## Ti₂MoAl₅ (space group Pmm2)
DFT (r2SCAN) results
total EPC strength λ: 0.563
electron mean free path at 300 K: 4.394 nm

## Sc2MnAuC (space group P4/mmm), at 4 GPa
DFT (r2SCAN) results
remark: not the ground state; without LO-TO splitting
maximum zone-center phonon frequency (no LO-TO splitting): 672 cm^-1